Task: estimate the PBEsol result for Al2O3: α-Al2O3 with 1 C, 2 O and 2 H added, and 1 Al removed, in charge state −1, structure 028b2c.
Answer: energy referenced to the starting point -0.77 eV